Calculated properties

DFT-PBEsol predicts that the (001) surface plane of rock-salt RbCl (slab thickness = 13.1 Å) has a distance between the film's outermost nuclei of 9.793 Å and a shortest distance between two atoms of 3.237 Å.
DFT-PBEsol predicts that the (111) surface plane of fluorite-type LaH2 [Fm-3m, No. 225] (slab thickness = 9.7 Å) has a distance between the film's outermost nuclei of 8.002 Å and a shortest distance between two atoms of 2.314 Å.
DFT-PBE gives the (10-10) surface plane of AgHF2 [R-3m, No. 166] (slab thickness = 7.8 Å) a distance between the film's outermost nuclei of 6.532 Å and a shortest distance between two atoms of 1.005 Å.
DFT-PBE predicts that the (001) surface plane of fcc Fe [Fm-3m, No. 225] (slab thickness = 14.0 Å) (remark: not the ground state; doubtful) has a distance between the film's outermost nuclei of 13.01 Å.